Ir (Fm-3m), cleavage fracture on a (111) plane decorated with Os_Ir substitutional defects, osmium sheet concentration 3.91/nm², equivalent to 1 in every 4 primitive planar cells, neutral supercell, split at an interlayer distance of 2.22 Å | RPBE on rescaled r2SCAN geometries (remark: not checked against measurements) | change in the rigid work of separation per Os atom (from the pure crystal's): 0.37 eV | peak traction (in rigid separation, estimated at r2SCAN's peak opening): 39.0 GPa | relative change in the peak traction (from the pure crystal's, estimated at r2SCAN's peak opening): 4.6 %